We ran r2SCAN+rVV10 on barium tin sulfide (Ba3SnS4) (R3m) and found that its modulus of elasticity in shear is 17 GPa and its elastic modulus is 44 GPa. When Ag4 Ba4 K2 Li2 Po3 Te9 (Pmm2) is calculated with GGA-PBEsol, the modulus of elasticity in shear is 20 GPa and the elastic modulus is 49 GPa. As measured, LiH (Fm-3m) has a shear modulus of 36.5 GPa (polycrystal, 298 K, 7Li isotope, Voigt average of single-crystal constants, ultrasound) and a Young's modulus of 77.6 GPa (polycrystal, 298 K, 7Li isotope, ultrasound). We ran r2SCAN+rVV10 on NaCl-type lithium hydride and found that its modulus of elasticity in shear is 45 GPa and its elastic modulus is 96 GPa. We ran r2SCAN+U on FeF4 (iron tetrafluoride) (C2/c) and found that its modulus of elasticity in shear is 16 GPa and its elastic modulus is 39 GPa.